DFT (r2SCAN) gives Sb<sub>In</sub> in bixbyite indium sesquioxide (S6-symmetric In site, charge +2) an off-center displacement of Sb of 0.00 Å.